DFT results

Task: estimate the DFT (r2SCAN) result for the point defect O$_\text{i}$ in rocksalt magnesium oxide (charge 0) (remark: such values missed their lab check).
Answer: initial-state O 1s core-level binding energy shift relative to the pristine crystal for an atom 0.0 Å from the defect center 1.62 eV, initial-state O 1s core-level binding energy shift relative to the pristine crystal for an atom 1.4 Å from the defect center 1.62 eV, O 1s binding-energy shift from the defect-free crystal in the initial-state approximation (average of 3 atoms 2.5 Å from the defect center) -0.23 eV, O 1s binding-energy shift from the defect-free crystal in the initial-state approximation (average of 4 atoms 3.0 Å from the defect center) 0.09 eV and O 1s binding-energy shift from the defect-free crystal in the initial-state approximation (average of 3 atoms 3.7 Å from the defect center) -0.23 eV

Q: What does rev-vdW-DF2//r²SCAN+rVV10 give for the reaction O-[C4H12NSi]* + HfCp(OMe)3 → O-Hf(C5H5)(OMe)2* + [C4H12NSi]OMe (HfCp(OMe)3 = (cyclopentadienyl)trimethoxohafnium) at a full inhibitor layer of bis(dimethylamino)dimethylsilane (bound by SiMe2(NMe2)2 + H* → SiC4H12N* + C2H7N; 2.1 per nm²), less one molecule per cell, on amorphous SiO2 with 4.1 OH per nm² (1.45 nm² cell) (remark: not checked against measurements; from a constrained structure, not a true saddle; one patch of a glass that a learned potential made; the reference layer relaxed to a lower form; the slab has a lower form)?
A: The apparent activation energy relative to the separated reactants is 0.85 eV and the activation energy from the adsorbed state is 1.64 eV.

Q: What does PBEsol at r²SCAN's lattice give for the Al$_\text{Si}$–C$_\text{i}$ pair in c-silicon (charge -1, Cs symmetry, local vibrational mode: the 2nd highest of 3)?
A: The harmonic vibrational frequency (64-site supercell, single k-point) is 732 cm^-1.

Task: estimate the ωB97M-V//ωB97X-D3(BJ) result for the gas-phase dissociative ionization e⁻ + ZnMe(vinyl) → Zn(vinyl) + CH3⁺ + 2 e⁻ (remark: not checked against measurements).
Answer: 0 K thermochemical limit for the reaction 12.96 eV